Crystal, Symmetry, Method, Result
Cs3(HPO4)(H2PO4), Cm, r²SCAN, closest H–O contact distance 1.01 angstrom; closest P–O contact distance 1.50 angstrom; closest Cs–O contact distance 2.98 angstrom
Ba5In2As6, Pbam, r2SCAN+rVV10, As–As nearest-neighbor distance 2.50 angstrom; closest In–As contact distance 2.67 angstrom; closest Ba–As contact distance 3.30 angstrom
YIr2Al2, P4/nmm, r²SCAN, closest Ir–Al contact distance 2.44 angstrom; closest Y–Ir contact distance 3.16 angstrom
NaCePdSe3, P2_1/m, r2SCAN+rVV10, closest Pd–Se contact distance 2.46 angstrom; closest Ce–Se contact distance 2.82 angstrom; closest Na–Se contact distance 3.05 angstrom
Mn2Co5GeB2, P4/mbm, r²SCAN, closest Co–B contact distance 2.01 angstrom; closest Co–Ge contact distance 2.39 angstrom; closest Mn–B contact distance 2.41 angstrom
RbH3P2O6, P-1, r²SCAN, closest H–O contact distance 1.01 angstrom; closest P–O contact distance 1.50 angstrom; closest Rb–O contact distance 2.97 angstrom
Y4Fe3B6, C2/m, r²SCAN, B–B nearest-neighbor distance 1.78 angstrom; closest Fe–B contact distance 2.15 angstrom; Fe–Fe nearest-neighbor distance 2.47 angstrom; closest Y–B contact distance 2.64 angstrom
C22H16AgN2O8S8, P-1, r2SCAN+rVV10, closest C–H contact distance 1.09 angstrom; closest C–N contact distance 1.16 angstrom; closest C–O contact distance 1.34 angstrom; C–C nearest-neighbor distance 1.35 angstrom; closest C–S contact distance 1.74 angstrom; closest Ag–C contact distance 2.03 angstrom
Y2MgIn9, P4/mmm, r²SCAN, In–In nearest-neighbor distance 3.21 angstrom; closest Mg–In contact distance 3.21 angstrom; closest Y–In contact distance 3.25 angstrom
Ni5RhSe12, C2/m, r2SCAN+rVV10, closest Ni–Se contact distance 2.37 angstrom; closest Rh–Se contact distance 2.47 angstrom
V4SnGeC2, P-6m2, r²SCAN, closest V–C contact distance 2.03 angstrom; closest V–Ge contact distance 2.60 angstrom; closest V–Sn contact distance 2.86 angstrom
Ca2PdSb, P2_1/m, r2SCAN+rVV10, closest Pd–Sb contact distance 2.76 angstrom; closest Ca–Pd contact distance 3.06 angstrom
ZrNb2Te6, C2/m, r2SCAN+rVV10, closest Nb–Te contact distance 2.72 angstrom; closest Zr–Te contact distance 2.89 angstrom
CaAg2PbCl8, P2/m, r2SCAN+rVV10, closest Ag–Cl contact distance 2.59 angstrom; closest Pb–Cl contact distance 2.67 angstrom; closest Ca–Cl contact distance 2.70 angstrom
BaTiO3, P2_1/m, r²SCAN, closest Ti–O contact distance 1.76 angstrom; closest Ba–O contact distance 2.61 angstrom
RbKNbBr6, P-31c, r2SCAN+rVV10, closest Nb–Br contact distance 2.58 angstrom; closest K–Br contact distance 3.26 angstrom; closest Rb–Br contact distance 3.37 angstrom